Simulation summary

HSE06 run on an O vacancy near the interface of monoclinic HfO2(001) on amorphous SiO2, 1.9 Å into the amorphous SiO2 from interface 2, at a site bonded to 2 Si (remark: one site in one model; a metastable level; a nearby site is lower; a lower state of another sort isn't counted; this method missed its lab check) finished: ε(+2/+1) − E_VBM (monoclinic HfO2) = 3.98 eV, (+2/+1) charge transition level below the CBM of monoclinic HfO2 = 1.70 eV, E(+2/+1) − EV, with EV of amorphous SiO2 = 4.59 eV, trap depth below the conduction band of amorphous SiO2, +2/+1 transition = 2.89 eV